First-principles data

* Mo2C in Pbcn, Ti on Mo's site: PBEsol on r²SCAN geometries (remark: not checked against measurements) solution energy (against bulk Ti and bulk Mo) -1.35 eV
* TiN(111), with a full layer of NH in the places of the next N, In atom (in C2H6In; bonded to 2 C, and to 2 N of the surface) of the adsorbed product of the step N-H* + InMe3 → N-InMe2* + CH4, coverage 1.08 per nm²: PBEsol ΔSCF on r²SCAN+rVV10 geometries (remark: not checked against measurements; an idealized termination; the product may have lower forms; the hole is probably overscreened in this small cell) core-level In 3d5/2 binding-energy shift (relative to In bonded to 3 C in gaseous InMe3, after adding the adsorbate-free surface's work function) -3.35 eV
* zircon-type HfO₄Si, Zn dopant on a Hf site, N↑ − N↓ equivalent to 0 μB at q = 0 and 1 μB at q = -1, higher-lying local minimum at q = -1: HISS (remark: a lower electronic state was found; one charge is never the lowest (negative U); one vibration describes it poorly; such barriers missed their lab check, and real ones can be far lower) Marcus capture barrier (electron capture at charge 0) 0.20 eV, classical capture barrier from the configuration-coordinate curves (hole capture at charge -1) 0.60 eV, Marcus capture barrier (hole capture at charge -1) 0.31 eV
* substitutional N on an O site near the amorphous SiO₂/amorphous InGaZnO₄ interface, a-InGaZnO₄ side of interface 1, d = 3.0 Å: HISS (remark: one site in one model; shallow levels aren't counted; includes a wider rearrangement of the stack; a more oxidized form may be more stable) stable charge with the Fermi level at the VBM of amorphous InGaZnO4 5 e, stable charge with the Fermi level at the CBM of amorphous InGaZnO4 -1 e
* InGaZnO₄ in the amorphous phase, O atom (bonded to 4 Zn; 2.74 Å from the defect) at an O vacancy holding one H (charge -1; as H on metal; the missing O was bonded to 3 In and 1 Zn; nearest metals In at 2.1 Å, In at 2.1 Å, In at 2.4 Å, Zn at 2.4 Å and Zn at 3.0 Å): r2SCAN meta-GGA (remark: such values missed their lab check; a learned potential made the glass; it may ionize in a larger cell; metals trap two of the electrons, and in HSE06 such forms are almost never as stable as charge +1) quadrupole coupling C_Q of ¹⁷O 3.60 MHz, field-gradient asymmetry η 0.12
* β-Si₃N₄ (0001) with surface densities of 6.0 nm⁻² for OH and 6.0 nm⁻² for NH, surface O atom (bonded to Si, and to Zr of the adsorbate; accepting an H bond from N; 0.1 Å above the adsorbate-free surface's top heavy atom) beside reacted Zr(NEtMe)4 (turned into C12H33N4Zr (with H from the slab, on O)), areal coverage of 0.67 per square nanometer: PBEsol ΔSCF on r²SCAN+rVV10 geometries (remark: its lab check passed, but had no case like this; the surface is metastable, as it has a lower form; other products may be lower) core-level O 1s binding energy (from the vacuum level of the adsorbate-free surface, calibrated to one measured line) 535.62 eV
* Ge, substitutional In complexed with substitutional In, spin-polarized, total moment 1 μB at charge state -1 and 0 μB at charge state -2: HISS (remark: the pair isn't bound at some charges; this method missed its lab check) transition level above valence band (-1/-2) 0.74 eV, transition level below conduction band (-1/-2) 0.32 eV
* product-complex minimum on the gas-phase potential energy surface for the protolysis InHCl₂ + H₂ → InH₂Cl + HCl, multiplicity: singlet: r²SCAN-D4//ωB97X-D3(BJ) (remark: not checked against measurements) enthalpy at 298 K relative to the separated reactants 67.6 kJ/mol
* amorphous In-Ga-Zn oxide (In:Ga:Zn = 3:1:1), In atom (with a share of the trapped electrons; neighbours O at 2.16, 2.17, 2.28 and 2.33 Å; nearest metal In at 2.86 Å; 1.6 Å from the defect) at an O vacancy with one H 2.8 Å away (charge -1; as H on metal; the missing O was bonded to 3 In; the metals nearest to the vacant site are In at 1.6 Å, In at 1.8 Å, In at 2.3 Å, In at 3.2 Å and Ga at 3.6 Å): LAK ΔSCF on r²SCAN geometries (remark: not checked against measurements; a learned potential made the glass; it may ionize in a larger cell; metals trap two of the electrons, and in HSE06 such forms are almost never as stable as charge +1; without the cell's charged background, about 0.2 eV higher per unit of positive charge) core-level In 3d binding-energy shift (relative to its element's mean in the defect-free film) -0.20 eV
* hexagonal wurtzite Al₀.₆₇Sc₀.₃₃N(0001) slab between the Si-terminated (111) surfaces of two CoSi₂ electrodes shorted together, 8 cation planes thick, ordered alloy with zigzag chains of the rarer cation, fluorite-type CoSi2 strained to fit the film, abrupt single-domain model, polarized from bottom to top, with one N vacancy in the outermost layer at the bottom interface, one per 83 Å², neutral cell: PBEsol on r²SCAN+rVV10 geometries (remark: not checked against measurements; an electrode reconstructed) vacancy formation energy (relative to N2 at 0 K, uncorrected) 2.55 eV
* 4H-SiC in P63mc, Sc on Si's site next to a vacancy of C, 4H polytype, charge 0, spin 1/2, on the hexagonal site of C and the quasi-cubic site of Si, about Cs symmetry, nucleus: Si with 4 C at 1.88 to 1.89 Å, 6.28 Å from the atom with the most spin, mean of 2 alike: DD-PBE0 on HSE06 geometries (remark: the isotropic part lacks core polarization) isotropic ²⁹Si hyperfine coupling a -14.4 MHz, axial ²⁹Si hyperfine coupling b (A∥ = a + 2b) -1.16 MHz
* bare (111)-oriented iridium surface, ordered monolayer of the amine C12H27N (R-NH2 → RNH2*, R = dodecyl), areal density 4.49 nm⁻², 2-molecule supercell: rev-vdW-DF2 (remark: not checked against measurements) work function of the uncoated surface 5.78 eV